Computed values

With r2SCAN+rVV10, we obtain for In(110) on LaMg3(100) a W_sep of 1.73 J/m2, a d_min (film–substrate) of 2.81 Å and a work function of In minus that of LaMg3 of 0.991 eV.